## TiMoN2 in P3m1
GGA-PBEsol results
density of states within about 0.4 eV of the Fermi level: 0.447 states/eV per atom

## IrSnO4 (iridium tin oxide) in Cmmm
MACE-MPA-0 (machine-learned potential) results
lowest optical phonon at the zone centre (negative if imaginary): 96.83 cm⁻¹

## In3AlO6 in R3
revPBE results
mean electron effective mass: 0.20 m_e

## W3GeSi5 in Cm
rSCAN results
remark: doubtful: it includes the strain energy of another functional's geometry
formation energy: -0.2 eV/atom